crystal, space group, system, functional, calculated largest E_g near the Fermi energy [eV], calculated highest occupied to lowest unoccupied eigenvalue gap [eV]
MgCu2SnTe4, "I-42m, no. 121", "substitutional Ga on the Sn site, 1 in every 4 substituted", HSE06 hybrid DFT, 0.949, 0.000